rev-vdW-DF2 gives the reaction Ru(Me-amd)2(CO)2* → Ru(Me-amd)(CO)2* + Me-amd* on Ru(10-15) precovered with 5.9 Al per nm² (1.69 nm² cell, Me-amd: N,N'-dimethylacetamidinate) (remark: DFT didn't follow the whole path) a Ru-N distance in the transition state (breaking bond) of 2.64 Å, a magnitude of the transition state's imaginary frequency (rigid slab) of 100 cm-1, a net Bader charge on the adsorbate in the transition state of -2.21 e and a zero-point correction to the forward barrier of -0.02 eV.